Simulation summary

compound, space group, case, method, result
Br2NbSe2, C2/m, -, rVV10, ρ_calc 5.16 g/cm³
F6I2W, Fmmm, -, optB86b-vdW, ρ_calc 4.81 g/cm³; energy relative to the most stable decomposition products 36 meV/atom; D(EF) 0.19 per eV per atom
MgPt, Pm-3m, -, r²SCAN, ρ_calc 11.81 g/cm³; energy relative to the most stable decomposition products 31 meV/atom; atomisation energy per atom 4.58 eV per atom; D(EF) 0.45 per eV per atom
K6PdTe2, Immm, -, r2SCAN+rVV10, ρ_calc 2.59 g/cm³; energy relative to the most stable decomposition products 62 meV/atom; atomisation energy per atom 2.41 eV per atom
MgNa2Sn, P63/mmc, -, r2SCAN+rVV10, ρ_calc 2.88 g/cm³; energy relative to the most stable decomposition products -35 meV/atom; atomisation energy per atom 2.17 eV per atom
MgO6PbTe, P312, -, r²SCAN, ρ_calc 7.13 g/cm³; energy relative to the most stable decomposition products 22 meV/atom; atomisation energy per atom 4.14 eV per atom
ClNbS, R3m, -, vdW-DF-cx, ρ_calc 4.67 g/cm³
Ca2Cl7Rb3, I4/mmm, -, r2SCAN+rVV10, ρ_calc 2.57 g/cm³; energy relative to the most stable decomposition products 21 meV/atom; atomisation energy per atom 3.91 eV per atom
MoTcZn, C2/m, no spin, r²SCAN, ρ_calc 9.70 g/cm³; atomisation energy per atom 4.39 eV per atom; D(EF) 0.682 per eV per atom
BeCLa2O, I4mm, -, r2SCAN+rVV10, ρ_calc 6.19 g/cm³; atomisation energy per atom 5.84 eV per atom; D(EF) 0.487 per eV per atom
As2BaOs2, I4/mmm, -, GGA-PBEsol, ρ_calc 10.58 g/cm³; D(EF) 0.45 per eV per atom
BaBe4P4Sr, P4/mmm, -, r²SCAN, ρ_calc 3.66 g/cm³; energy relative to the most stable decomposition products 2 meV/atom; atomisation energy per atom 4.10 eV per atom
Ge2SnTe3, P3m1, -, rev-vdW-DF2, ρ_calc 6.15 g/cm³; energy relative to the most stable decomposition products 13 meV/atom
BCaIr, P-6m2, -, r²SCAN, ρ_calc 8.03 g/cm³; energy relative to the most stable decomposition products 40 meV/atom; atomisation energy per atom 5.75 eV per atom; D(EF) 0.36 per eV per atom
Al2Cu2La, I4/mmm, -, r²SCAN, ρ_calc 5.70 g/cm³; energy relative to the most stable decomposition products 20 meV/atom; atomisation energy per atom 4.20 eV per atom; D(EF) 0.56 per eV per atom
Br6KV, C2/c, -, r2SCAN+rVV10, ρ_calc 4.18 g/cm³; energy relative to the most stable decomposition products 44 meV/atom; atomisation energy per atom 2.90 eV per atom